Task: estimate the DFT-PBEsol result for lanthanum tantalate (LaTaO$_4$) in C2/m.
Answer: energy of formation -3.2 eV/atom

Q: What does DFT-r2SCAN give for VNbTaN$_3$ in Pm (-2.4% (100) biaxial strain)?
A: The density of states within about 0.4 eV of the Fermi level is 0.119 states/eV per atom, the energy relative to the unstrained cell is 30.37 meV/atom and the mean in-plane stress, positive in tension is -20.46 GPa.

Task: estimate the Stillinger-Weber (force field) result for a 2D sheet of Mo$_3$WSSe$_7$ (under an in-plane biaxial strain of +2%).
Answer: energy relative to the unstrained cell 10.20 meV/atom and mean in-plane stress, positive in tension 2.515 N/m

Task: estimate the mBJ result for cubic BaZrO3 in Pm-3m (+2.25% uniaxial strain along [001], other dimensions held).
Answer: mean electron mass 0.62 m_e

Q: What does PET-OMat-S (machine-learned potential) give for Sr2InVS6 in Pmm2?
A: The energy of formation is -1.1 eV/atom.

Q: What does DFT-PBE give for AgSr$_2$O$_4$ in I4/mmm (uniaxial ε_[100] = +1.5%, ε$_⊥$ = 0)?
A: The mean distance to the nearest neighbour is 2.162 Å, the shortest distance from Sr to its first shell of neighbours is 2.427 Å and the longest distance from Sr to its first shell of neighbours is 2.934 Å.

Q: What does DFT-PBEsol give for MnCdS$_2$ in Cm?
A: The calculated band gap is 0.3 eV.
Measurements on Mn0.5Cd0.5S (alloy) find an optical gap of 2.24 eV (powder, direct-gap plot, (αhν)^2, diffuse reflectance Tauc plot).

Task: estimate the DFT-PBE result for Pt2Si in I4/mmm (+0.8% biaxial strain in the (110) plane).
Answer: density of states within about 0.2 eV of the Fermi level 0.252 states/eV per atom, mean Fermi velocity 10.53 10⁵ m/s, energy relative to the unstrained cell 2.593 meV/atom and mean in-plane stress, positive in tension 3.265 GPa

Task: estimate the PET-OMAD-S (machine-learned potential) result for TiWAl6 in P4/mmm.
Answer: shear modulus (Hill average) 62.75 GPa, Young's modulus (Hill average) 161.2 GPa, elastic constant C11 174.7 GPa, elastic constant C12 147.3 GPa, elastic constant C13 57.14 GPa and elastic constant C33 251.9 GPa

Task: estimate the MACE-MPA-0 (machine-learned potential) result for Si$_2$CGe in P-4m2 (remark: doubtful: it relaxed to a cell whose proportions differ from the given one's by over 8%).
Answer: shear modulus (Hill average) 44.14 GPa, Young's modulus (Hill average) 116.9 GPa, elastic constant C11 157.0 GPa, elastic constant C12 69.89 GPa, elastic constant C13 93.30 GPa and elastic constant C33 182.9 GPa

Q: What does AM05 give for ordered Hf$_{0.25}$Ti$_{0.75}$N in Cmmm (+1% (001) biaxial strain)?
A: The density of states within about 0.2 eV of the Fermi level is 0.431 states/eV per atom.

Q: What does GFN1-xTB (tight binding) give for HfSi4C5 in R3m?
A: The volume is 12 Å³/atom.

Task: estimate the GW (G0W0@PBE) result for ordered ZnS$_{0.5}$Se$_{0.5}$ in P3m1.
Answer: calculated band gap 2.5 eV

Task: estimate the PW91+U result for MnMgSSe in Pmm2 (with the lattice vectors of MgZnSSe).
Answer: net moment 1.2 μB/atom

Q: What does DFT-PBEsol give for WSbCl in P-6m2?
A: The calculated band gap is 0.0 eV.

Q: What does PBE+D3(BJ) give for WMoSe2Te2 in P-6m2?
A: The lowest optical phonon at the zone centre (negative if imaginary) is 30.67 cm⁻¹.

Task: estimate the DFT-PBE result for Al$_3$PAsSb in Imm2.
Answer: calculated smallest direct gap 1.121 eV

Task: estimate the DFT-r2SCAN result for CoPdSi4 in R-3m (-3% uniaxial strain along [0001]).
Answer: lattice constant a 3.887 Å, lattice constant c 38.42 Å, density 5.503 g/cm³, mean distance to the nearest neighbour 2.315 Å, shortest distance from Co to its first shell of neighbours 2.209 Å and longest distance from Co to its first shell of neighbours 2.361 Å

Q: What does PET-OMat-S (machine-learned potential) give for L12 Au$_3$Fe (remark: not the ground state)?
A: The volume is 17 Å³/atom.

Task: estimate the GLLB-SC result for CdGe$_2$I$_6$ in P-3m1 (+3% (0001) biaxial strain) (remark: doubtful).
Answer: hole mass (harmonic mean over directions) 0.861 m_e

Task: estimate the DFT-PBE result for Ga$_2$InN$_3$ in I-4m2.
Answer: calculated band gap 0.5 eV

Q: What does RPBE give for AgLiH2O2 in Pm (at 8 GPa)?
A: The density of states within about 0.2 eV of the Fermi level is 0.018 states/eV per atom.

Q: What does DFT-PBE give for cubic CoMnLa$_2$O$_6$?
A: The volume is 12 Å³/atom.

Q: What does DFT-PBE give for Ta3Te5Se in Cm?
A: The density is 9.116 g/cm³, the mean distance to the nearest neighbour is 2.719 Å, the lattice constant a is 19.72 Å, the lattice constant b is 3.645 Å, the lattice constant c is 6.388 Å and the β of the conventional cell is 91.86 °.